Compound  Space group  Method  Calculated band gap [eV]
CaAgF3  Pnma  HSE  4.2
CsLi2Br2Cl  Cmcm  HSE  6.0